Computed values

We ran r2SCAN on an O atom (bonded to 1 In and 3 Zn; 3.51 Å from the defect) at an O vacancy holding one H (charge -1; as H on metal; the missing O was bonded to 1 Ga and 3 Zn; nearest metals Zn at 2.0 Å, Ga at 2.0 Å, In at 2.1 Å, Zn at 2.8 Å and Ga at 2.9 Å) in a-InGaZnO4 (cooling rate 3 K/ps) (remark: not checked against measurements; a learned potential made the glass; metals trap two of the electrons, and in HSE06 such forms are almost never as stable as charge +1; without the cell's charged background, about 0.2 eV higher per unit of positive charge; with the core hole its sign may differ) and found that its initial-state O 1s core-level shift (CLS) from the mean O binding energy in the defect-free film is 0.20 eV and its O 1s binding energy shift without final-state effects, relative to the same atom in the absence of the defect is -0.13 eV. We ran r2SCAN on an O atom (bonded to 1 In and 2 Ga; to 2 In and 2 Ga without the defect; 2.59 Å from the defect) at an O vacancy holding one H (charge -1; as H on metal; the missing O was bonded to 2 In, 1 Ga and 1 Zn; nearest metals In at 2.0 Å, In at 2.2 Å, Ga at 2.2 Å, Zn at 2.3 Å and Ga at 3.5 Å) in In-Ga-Zn oxide (amorphous, 1:3:2 metal atomic ratio) (remark: not checked against measurements; a learned potential made the glass; metals trap two of the electrons, and in HSE06 such forms are almost never as stable as charge +1; without the cell's charged background, about 0.2 eV higher per unit of positive charge; with the core hole its sign may differ) and found that its initial-state O 1s core-level shift (CLS) from the mean O binding energy in the defect-free film is 0.02 eV and its O 1s binding energy shift without final-state effects, relative to the same atom in the absence of the defect is -0.12 eV. We ran r2SCAN on an O atom (bonded to 2 In and 1 Ga; 3.00 Å from the defect) at interstitial H (charge +1; as a hydroxyl; nearest metals Zn at 2.5 Å, In at 2.6 Å, In at 2.9 Å, In at 3.1 Å and Ga at 3.2 Å) in In-Ga-Zn oxide (amorphous, 4:2:3 metal atomic ratio) (remark: not checked against measurements; a learned potential made the glass; without the cell's charged background, about 0.2 eV higher per unit of positive charge; with the core hole its sign may differ) and found that its initial-state O 1s core-level shift (CLS) from the mean O binding energy in the defect-free film is 0.14 eV and its O 1s binding energy shift without final-state effects, relative to the same atom in the absence of the defect is 0.08 eV. We ran r2SCAN on an O atom (neighbours Ga at 1.81 Å (which has 4 O), Ga at 1.83 Å (4 O), Zn at 2.04 Å (4 O); 2.28 Å from the defect) at an O vacancy (charge +2; the missing O was bonded to 1 Ga and 3 Zn; nearest metals Zn at 2.0 Å, Zn at 2.3 Å, Zn at 2.5 Å, Ga at 3.2 Å and Ga at 3.2 Å) in amorphous ternary oxide containing gallium and zinc in a mole ratio of 1 to 1 (remark: not checked against measurements; a learned potential made the glass; includes a lasting rearrangement of the glass; without the cell's charged background, about 0.2 eV higher per unit of positive charge; with the core hole its sign may differ) and found that its initial-state O 1s core-level shift (CLS) from the mean O binding energy in the defect-free film is 0.61 eV and its O 1s binding energy shift without final-state effects, relative to the same atom in the absence of the defect is 1.17 eV. When an O atom (bonded to 4 In; 3.43 Å from the defect) at interstitial H (charge +1; as a hydroxyl; nearest metals In at 2.6 Å, In at 2.7 Å, In at 2.8 Å, In at 2.9 Å and In at 3.1 Å) in glassy In2O3 is calculated with r2SCAN (remark: not checked against measurements; a learned potential made the glass; without the cell's charged background, about 0.2 eV higher per unit of positive charge; with the core hole its sign may differ), the initial-state O 1s core-level shift (CLS) from the mean O binding energy in the defect-free film is 0.28 eV and the O 1s binding energy shift without final-state effects, relative to the same atom in the absence of the defect is 0.24 eV. We ran r2SCAN on an O atom (bonded to 3 In; 3.05 Å from the defect) at interstitial H (charge +1; as a hydroxyl; nearest metals Ga at 2.5 Å, In at 2.6 Å, In at 2.6 Å, Zn at 2.8 Å and In at 2.9 Å) in amorphous In-Ga-Zn oxide (In:Ga:Zn = 2:1:1) (remark: not checked against measurements; a learned potential made the glass; without the cell's charged background, about 0.2 eV higher per unit of positive charge; with the core hole its sign may differ) and found that its initial-state O 1s core-level shift (CLS) from the mean O binding energy in the defect-free film is -0.01 eV and its O 1s binding energy shift without final-state effects, relative to the same atom in the absence of the defect is -0.09 eV. When an O atom (bonded to 1 In and 2 Zn; 3.24 Å from the defect) at an O vacancy holding two H (charge 0; as two H on metals; the missing O was bonded to 3 In; nearest metals In at 2.0 Å, In at 2.3 Å, In at 2.8 Å, Zn at 3.5 Å and Zn at 3.6 Å) in amorphous In-Zn oxide (In:Zn = 1:5) is calculated with r2SCAN (remark: not checked against measurements; a learned potential made the glass; with the core hole its sign may differ), the initial-state O 1s core-level shift (CLS) from the mean O binding energy in the defect-free film is -0.51 eV and the O 1s binding energy shift without final-state effects, relative to the same atom in the absence of the defect is -0.01 eV. We ran r2SCAN on an O atom (bonded to 3 In; to 3 In and 1 Ga without the defect; 2.87 Å from the defect) at an O vacancy holding one H (charge -1; as H on metal; the missing O was bonded to 1 In and 2 Ga; nearest metals Zn at 1.7 Å, In at 1.8 Å, In at 2.3 Å, In at 2.4 Å and Ga at 3.5 Å) in In-Ga-Zn oxide (amorphous, 4:1:1 metal atomic ratio) (remark: not checked against measurements; a learned potential made the glass; metals trap two of the electrons, and in HSE06 such forms are almost never as stable as charge +1; without the cell's charged background, about 0.2 eV higher per unit of positive charge; with the core hole its sign may differ) and found that its initial-state O 1s core-level shift (CLS) from the mean O binding energy in the defect-free film is -0.38 eV and its O 1s binding energy shift without final-state effects, relative to the same atom in the absence of the defect is -0.13 eV. When an O atom (bonded to 4 Zn; 3.94 Å from the defect) at an O vacancy (charge 0; the missing O was bonded to 1 In and 3 Zn; nearest metals In at 1.5 Å, Zn at 1.7 Å, Zn at 2.4 Å, Zn at 2.4 Å and In at 3.4 Å) in amorphous In-Zn oxide (In:Zn = 1:1) is calculated with r2SCAN (remark: not checked against measurements; a learned potential made the glass; with the core hole its sign may differ), the initial-state O 1s core-level shift (CLS) from the mean O binding energy in the defect-free film is -0.11 eV and the O 1s binding energy shift without final-state effects, relative to the same atom in the absence of the defect is 0.08 eV. When an O atom (bonded to 1 In, 1 Ga and 1 Zn; 3.31 Å from the defect) at interstitial H (charge -1; as H on metal; nearest metals Zn at 1.7 Å, In at 1.9 Å, Zn at 3.2 Å, Ga at 3.3 Å and Ga at 3.3 Å) in In-Ga-Zn oxide (amorphous, 1:1:2 metal atomic ratio) is calculated with r2SCAN (remark: not checked against measurements; a learned potential made the glass; usually not the lowest form at this charge; without the cell's charged background, about 0.2 eV higher per unit of positive charge; with the core hole its sign may differ), the initial-state O 1s core-level shift (CLS) from the mean O binding energy in the defect-free film is 0.07 eV and the O 1s binding energy shift without final-state effects, relative to the same atom in the absence of the defect is 0.02 eV. We ran r2SCAN on an O atom (bonded to 2 Ga and 1 Zn; 2.57 Å from the defect) at an O vacancy holding one H (charge -1; as H on metal; the missing O was bonded to 1 In, 2 Ga and 1 Zn; nearest metals Zn at 1.5 Å, Ga at 1.8 Å, Ga at 2.1 Å, Zn at 2.6 Å and In at 3.6 Å) in In-Ga-Zn oxide (amorphous, 2:3:1 metal atomic ratio) (remark: not checked against measurements; a learned potential made the glass; metals trap two of the electrons, and in HSE06 such forms are almost never as stable as charge +1; without the cell's charged background, about 0.2 eV higher per unit of positive charge; with the core hole its sign may differ) and found that its initial-state O 1s core-level shift (CLS) from the mean O binding energy in the defect-free film is 0.05 eV and its O 1s binding energy shift without final-state effects, relative to the same atom in the absence of the defect is 0.28 eV. We ran r2SCAN on an O atom (bonded to 2 In and 2 Zn; to 1 In and 3 Zn without the defect; 2.97 Å from the defect) at an O vacancy holding one H (charge -1; as H on metal; the missing O was bonded to 1 In and 2 Zn; nearest metals Zn at 1.9 Å, Zn at 2.2 Å, In at 2.4 Å, In at 2.8 Å and Zn at 3.1 Å) in In-Ga-Zn oxide (amorphous, 2:1:3 metal atomic ratio) (remark: not checked against measurements; a learned potential made the glass; it may ionize in a larger cell; metals trap two of the electrons, and in HSE06 such forms are almost never as stable as charge +1; without the cell's charged background, about 0.2 eV higher per unit of positive charge; with the core hole its sign may differ) and found that its initial-state O 1s core-level shift (CLS) from the mean O binding energy in the defect-free film is -0.53 eV and its O 1s binding energy shift without final-state effects, relative to the same atom in the absence of the defect is 0.49 eV. We ran r2SCAN on an O atom (bonded to 1 Ga and 2 Zn; 3.84 Å from the defect) at interstitial H (charge -1; as a hydroxyl; nearest metals Zn at 2.5 Å, Zn at 2.5 Å, Zn at 2.6 Å, Zn at 2.6 Å and Zn at 3.1 Å) in amorphous ternary oxide containing gallium and zinc in a mole ratio of 1 to 5 (remark: not checked against measurements; a learned potential made the glass; metals trap two of the electrons, and in HSE06 such forms are almost never as stable as charge +1; includes a lasting rearrangement of the glass; without the cell's charged background, about 0.2 eV higher per unit of positive charge; with the core hole its sign may differ) and found that its initial-state O 1s core-level shift (CLS) from the mean O binding energy in the defect-free film is 0.10 eV and its O 1s binding energy shift without final-state effects, relative to the same atom in the absence of the defect is 0.10 eV. We ran r2SCAN on an O atom (bonded to 3 In and 1 Ga; 2.97 Å from the defect) at an O vacancy holding one H (charge +1; as H on metal; the missing O was bonded to 2 In and 1 Ga; nearest metals Ga at 1.6 Å, In at 2.2 Å, In at 2.6 Å, In at 3.2 Å and In at 3.6 Å) in In-Ga-Zn oxide (amorphous, 3:1:1 metal atomic ratio) (remark: not checked against measurements; a learned potential made the glass; without the cell's charged background, about 0.2 eV higher per unit of positive charge; with the core hole its sign may differ) and found that its initial-state O 1s core-level shift (CLS) from the mean O binding energy in the defect-free film is 1.06 eV and its O 1s binding energy shift without final-state effects, relative to the same atom in the absence of the defect is 0.20 eV. We ran r2SCAN on an O atom (bonded to 4 Ga; 2.63 Å from the defect) at interstitial H (charge -1; as H on metal; nearest metals Ga at 1.6 Å, Ga at 2.4 Å, Ga at 2.6 Å, Ga at 2.9 Å and Ga at 2.9 Å) in glassy Ga2O3 (remark: not checked against measurements; a learned potential made the glass; the structure isn't a minimum in HSE06; usually not the lowest form at this charge; without the cell's charged background, about 0.2 eV higher per unit of positive charge; with the core hole its sign may differ) and found that its initial-state O 1s core-level shift (CLS) from the mean O binding energy in the defect-free film is 0.54 eV and its O 1s binding energy shift without final-state effects, relative to the same atom in the absence of the defect is 0.16 eV. When an O atom (bonded to 2 In and 1 Ga; 2.06 Å from the defect) at an O vacancy (charge +2; the missing O was bonded to 1 Ga and 3 Zn; nearest metals Ga at 1.8 Å, Zn at 2.0 Å, Zn at 2.2 Å, Zn at 2.7 Å and In at 3.6 Å) in amorphous In-Ga-Zn oxide (In:Ga:Zn = 2:1:2) is calculated with r2SCAN (remark: not checked against measurements; a learned potential made the glass; without the cell's charged background, about 0.2 eV higher per unit of positive charge; with the core hole its sign may differ), the initial-state O 1s core-level shift (CLS) from the mean O binding energy in the defect-free film is 0.63 eV and the O 1s binding energy shift without final-state effects, relative to the same atom in the absence of the defect is 0.69 eV.